DFT results

CHF3 on O-terminated TiN(111), with a full O layer occupying the next N layer's sites, molecular adsorption, coverage 1.08 nm⁻² / r²SCAN+rVV10 (remark: an idealized termination) / shortest adsorbate-surface F(ads)···Ti(surf) contact (non-bonded) 3.46 Å / largest-magnitude change in C-F bond length on adsorption (signed) 0.003 Å / largest-magnitude change in C-H bond length on adsorption (signed) 0.000 Å